Simulation summary

Si(100)-(2×1):H,OH with one of each on every dimer and all OH along the same edge of the row, C atom (in C3HCoNO4; bonded to O and Co; one of 3 alike) of reacted Co(CO)3(NO) (turned into C3HCoNO4 (with H from the slab, on Si)), surface coverage 0.85 nm⁻² by r2SCAN on r2SCAN+rVV10 geometries (remark: the surface is metastable, as it has a lower form; other products may be lower) => Bader charge on C in the ground state 1.02 e, range of initial-state C 1s core-level shifts among like atoms (max − min) 0.12 eV